Computed values

B3LYP-D4/C-PCM with no outer waters predicts that [Bi(NH<sub>3</sub>)<sub>4</sub>(H<sub>2</sub>O)<sub>4</sub>]³⁺ in aqueous solution (distorted dodecahedral, singlet) has a shortest bond length from Bi to ammonia of 2.407 Å, a longest bond length from Bi to ammonia of 2.524 Å, a r<sub>min</sub>(Bi–O<sub>water</sub>) of 2.637 Å and a maximum Bi–O distance to coordinated water of 2.973 Å.